First-principles data

DFT (r2SCAN) predicts that orthorhombic Mo₂Ta (Cmme, No. 67) has an energy of formation of -0.05 eV per atom. DFT (r2SCAN) gives tetragonal BaGe₂SiZn (I4mm, No. 107) an energy of formation of -0.31 eV per atom.